{"compound": "hexagonal lanthanum(III) oxide", "space_group": "P-3m1", "system": "V_O, charge -2, spin 1, on the O site with 4 La at a mean 2.39 Å, about C3v symmetry, nucleus: La with 6 O at 2.37 to 2.85 Å, 3.75 Å from the atom with the most spin, mean of 3 alike", "method": "PBEsol on HSE06 geometries", "remark": "hardly checked against measurements for such a metal; the orbital term is left out, and may be large; the isotropic part lacks core polarization", "¹³⁹La isotropic hyperfine coupling constant [MHz]": 38.8, "¹³⁹La dipolar hyperfine term A_dip (A∥ = A_iso + 2A_dip) [MHz]": -6.09}